Computed values

Calculations on Ti₂TaRe (Fm3̄m) with DFT-PBEsol yield an elastic shear modulus of 47 GPa and an elastic modulus of 130 GPa.
With HSE06 with spin-orbit coupling where it matters, over all directions, we obtain for Pb₂TeI₂ (R3̄m) an electron effective mass of 0.20 m₀.
Calculations on LiMgAl₆ (Fm3̄m) with DFT-PBEsol yield a theoretical band gap E_g of 0.0 eV.
With DFT-r2SCAN, we obtain for Be3TaBO7 (R3m) a ρ of 5.05 g cm⁻³ and an energy of cohesion of 6.67 eV atom⁻¹.